{"compound": "MgHfSn2", "space_group": "R-3m", "method": "PBEsol", "compression modulus [GPa]": 76}
{"compound": "Li3PTe4", "space_group": "Pmn21", "method": "PET-OMat-S (machine-learned potential)", "compression modulus [GPa]": 19}
{"compound": "CaYAgTe3", "space_group": "Cmcm", "method": "MACE-MPA-0 (machine-learned potential)", "compression modulus [GPa]": 36}
{"compound": "Ba2CN2I2", "space_group": "C2/m", "method": "PET-OMAD-S (machine-learned potential)", "compression modulus [GPa]": 29}
{"compound": "Ag12CuAu", "space_group": "Cmmm", "method": "PET-OMat-S (machine-learned potential)", "compression modulus [GPa]": 92}
{"compound": "Pt6NiZn2", "space_group": "Fmmm", "method": "PET-OMat-S (machine-learned potential)", "compression modulus [GPa]": 204}
{"compound": "PdNiSn4", "space_group": "P4/mmm", "method": "MACE-MPA-0 (machine-learned potential)", "compression modulus [GPa]": 76}
{"compound": "Sr2RuCoSi2", "space_group": "P-4m2", "method": "PBEsol", "compression modulus [GPa]": 34}
{"compound": "SrPd2P4", "space_group": "I4/mmm", "method": "vdW-DF-C09", "compression modulus [GPa]": 101}
{"compound": "W4Ni9", "space_group": "R-3m", "method": "MEAM (force field)", "remark": "doubtful: it relaxed to a cell whose proportions differ from the given one's by over 8%", "compression modulus [GPa]": 210}
{"compound": "Rb2PdH4", "space_group": "I4/mmm", "method": "AM05", "compression modulus [GPa]": 13}
{"compound": "NiC2N2SeS", "space_group": "Cm", "method": "r2SCAN+rVV10", "compression modulus [GPa]": 28}